## orthorhombic iron disilicide, -3% (010) biaxial strain, out-of-plane dimension fixed
DSH results
calculated direct gap Eg,dir: 1.676 eV
observed: unstrained FeSi2 (β, Cmce): smallest direct gap 0.84 eV (298 K, optical measurements)

## rhombohedral elemental bismuth in R-3m, No. 166, [11-20] axis strained uniaxially by +0.75%
r2SCAN results
lattice parameter a: 4.535 Å
cell parameter along the c axis: 12.31 Å
ρ: 9.446 g/cm3
average nearest-neighbour interatomic distance: 3.072 Å
shortest Bi–neighbor distance in the first coordination shell: 3.072 Å
longest Bi–X distance (X = first-shell neighbor): 3.627 Å
observed: unstrained Bi (A7, R-3m): density 9.8 g/cm³ (293 K); unstrained Bi (rhombohedral, R-3m): a = 4.55, c = 11.862 Å